Computed values

compound & symmetry & case & method & remark & result & expt. \\
\hline
CoAu2PdIn & P3m1 & - & MACE-MPA-0 (machine-learned potential) & - & G_VRH 22.05 GPa; modulus of elasticity (Hill average) 61.59 GPa; elastic constant C11 134.3 GPa; elastic constant C12 98.52 GPa; elastic constant C13 69.94 GPa; elastic constant C33 149.5 GPa & - \\
FeCoO4 & Imm2 & - & MACE-MPA-0 (machine-learned potential) & - & G_VRH 51.72 GPa; modulus of elasticity (Hill average) 135.1 GPa; Poisson's ratio (Hill) 0.306; v_L (polycrystal) 6.085 km s⁻¹; v_t (polycrystal) 3.218 km s⁻¹; Θ_D (elastic) 498.6 K & - \\
K2LiCrH6 & P-3m1 & - & PBEsol & - & G_VRH 9.91 GPa; modulus of elasticity (Hill average) 24.91 GPa; elastic constant C11 39.31 GPa; elastic constant C12 10.88 GPa; elastic constant C13 -2.04 GPa; elastic constant C33 62.03 GPa & - \\
W2TiVO8 & Cmmm & - & PET-OMat-S (machine-learned potential) & not the ground state; doubtful: it relaxed to a cell whose proportions differ from the given one's by over 8% & G_VRH 91.26 GPa; modulus of elasticity (Hill average) 237.0 GPa; Poisson's ratio (Hill) 0.299; v_L (polycrystal) 6.666 km s⁻¹; v_t (polycrystal) 3.572 km s⁻¹; Θ_D (elastic) 526.2 K & - \\
Pt3SnSb2 & Cmcm & - & MACE-MPA-0 (machine-learned potential) & - & G_VRH 34.22 GPa; modulus of elasticity (Hill average) 93.70 GPa; Poisson's ratio (Hill) 0.369; v_L (polycrystal) 3.653 km s⁻¹; v_t (polycrystal) 1.663 km s⁻¹; Θ_D (elastic) 201.7 K & - \\
CSe2 (carbon diselenide) & Cmce & external pressure of 0.5 GPa & r2SCAN+D3(BJ) & - & G_VRH 3.73 GPa; modulus of elasticity (Hill average) 9.98 GPa; Poisson's ratio (Hill) 0.338 & - \\
Sc6In2CN & P4/mmm & - & SevenNet-0 (machine-learned potential) & - & G_VRH 42.93 GPa; modulus of elasticity (Hill average) 112.3 GPa; elastic constant C11 187.6 GPa; elastic constant C12 55.62 GPa; elastic constant C13 54.56 GPa; elastic constant C33 173.9 GPa & - \\
Na2AlH5 & P4/mmm & - & PET-OMAD-S (machine-learned potential) & - & G_VRH 8.50 GPa; modulus of elasticity (Hill average) 22.72 GPa; elastic constant C11 47.88 GPa; elastic constant C12 1.08 GPa; elastic constant C13 8.78 GPa; elastic constant C33 87.91 GPa & - \\
BaPtPb & P213 & - & PET-MAD-S 1.6 (machine-learned potential) & - & G_VRH 11.09 GPa; modulus of elasticity (Hill average) 30.72 GPa; elastic constant C11 59.34 GPa; elastic constant C12 37.36 GPa; elastic constant C44 11.15 GPa; Poisson's ratio (Hill) 0.385 & - \\
Mg3BN3 & P4/mmm & - & PBEsol & - & G_VRH 51.75 GPa; modulus of elasticity (Hill average) 135.9 GPa; elastic constant C11 281.7 GPa; elastic constant C12 23.37 GPa; elastic constant C13 51.78 GPa & - \\
CsGeSbCl6 & P312 & at the lattice parameters of CsGeSbBr6 & PBEsol & doubtful: it relaxed to a cell whose proportions differ from the given one's by over 8% & G_VRH 3.19 GPa; modulus of elasticity (Hill average) 8.31 GPa; elastic constant C11 17.35 GPa; elastic constant C12 11.52 GPa; elastic constant C13 3.24 GPa; elastic constant C33 5.98 GPa & - \\
CdS & R3m & - & PBEsol & - & G_VRH 17.46 GPa; modulus of elasticity (Hill average) 47.83 GPa; elastic constant C11 86.68 GPa; elastic constant C12 52.27 GPa; elastic constant C13 44.65 GPa & CdS (P63mc): shear modulus 15 GPa, Young's modulus 42 GPa \\